According to r2SCAN+rVV10, Cd$_{16}$Mg$_7$Se$_{32}$VZn$_8$ (space group P1, No. 1) (remark: the magnetic order is undecided) has a largest atomic moment of 2.39 μB, a magnetisation of 0.02 T and a lead of parallel spins over the best other order of 0.0 meV per magnetic atom. At the r2SCAN+U level, Th2S3-type dititanium trioxide shows a largest atomic moment of 0.52 μB and a magnetisation of 0.00 T. At the r²SCAN level, FeSiTc$_2$ (space group Pmn2$_1$, No. 31) (remark: the magnetic order is undecided) shows a largest atomic moment of 2.47 μB, a magnetisation of 0.00 T and a size of the spin polarisation at Fermi level of 0.00 %. According to r2SCAN+rVV10, CScTa (space group P3m1, No. 156) has a largest atomic moment of 0.09 μB, a magnetisation of 0.10 T and a size of the spin polarisation at Fermi level of 68 %. At the r²SCAN level, Hf12Sn3TaO32 (space group C2) (remark: the magnetic order is undecided) shows a largest atomic moment of 0.16 μB and a magnetisation of 0.02 T. According to r2SCAN+U, W7Sb(P2O7)8 (space group P-1) (remark: the magnetic order is undecided) has a largest atomic moment of 0.98 μB, a magnetisation of 0.10 T and a lead of parallel spins over the best other order of 0.0 meV per magnetic atom. According to r2SCANh, Sn7WO16 (space group C2) (remark: the magnetic order is undecided) has a largest atomic moment of 0.83 μB and a magnetisation of 0.00 T. At the r²SCAN level, AlMn$_2$Pt$_5$ (space group P4/mmm, No. 123) shows a largest atomic moment of 4.15 μB, a magnetisation of 0.02 T, a size of the spin polarisation at Fermi level of 8 % and a lead of parallel spins over the best other order of -72 meV per magnetic atom. At the HSE06 level, La8Ga7MoO24 (space group P-1) shows a largest atomic moment of 1.59 μB, a magnetisation of 0.07 T and a lead of parallel spins over the best other order of -1 meV per magnetic atom. According to r²SCAN, O$_8$Si$_2$V$_3$ (space group P2$_1$/c, No. 14) (remark: the magnetic order is undecided) has a largest atomic moment of 1.89 μB, a magnetisation of 0.58 T and a lead of parallel spins over the best other order of 2 meV per magnetic atom. According to r²SCAN, Zr$_2$CH (space group P3m1, No. 156) has a largest atomic moment of 0.11 μB, a magnetisation of 0.14 T and a size of the spin polarisation at Fermi level of 66 %. At the r²SCAN level, Ge$_{63}$W (space group P$\bar{4}$3m, No. 215) shows a largest atomic moment of 1.11 μB, a magnetisation of 0.00 T and a lead of parallel spins over the best other order of -3 meV per magnetic atom. At the r²SCAN level, orthorhombic strontium molybdenum trioxide shows a largest atomic moment of 0.80 μB, a magnetisation of 0.00 T, a size of the spin polarisation at Fermi level of 0.00 % and a lead of parallel spins over the best other order of -109 meV per magnetic atom. According to r2SCAN+rVV10, Ag$_{16}$CrS$_{24}$Sn$_7$Te$_8$Zn$_8$ (space group Cm, No. 8) has a largest atomic moment of 2.30 μB, a magnetisation of 0.00 T and a lead of parallel spins over the best other order of -5 meV per magnetic atom. At the r²SCAN level, SrCaN2 (space group C2/m) shows a largest atomic moment of 0.27 μB, a magnetisation of 0.00 T and a lead of parallel spins over the best other order of -61 meV per magnetic atom. At the r²SCAN level, CeCu3Al2 (space group Cmmm) shows a largest atomic moment of 0.81 μB, a magnetisation of 0.00 T, a size of the spin polarisation at Fermi level of 0.00 % and a lead of parallel spins over the best other order of -8 meV per magnetic atom.